r²SCAN+rVV10 run on trigonal Ba2TiSnS6 (space group P-3m1) finished: volume = 24.0 Å³ per atom